Simulation summary

Compound	Space group	Method	Calculated smallest direct gap [eV]	Calculated E$_g$ (with SOC) [eV]
C$_4$H$_{10}$ONBr	P2$_1$/c, No. 14	HSE06	6.19	6.10